First-principles data

crystal & space group & functional & electron mass m* in the basal (ab) plane [mₑ] & electron mass parallel to the c-axis [mₑ] \\
\hline
NaBiPo₂ & R3̄m & r2SCAN+rVV10 & 0.066 & 0.36 \\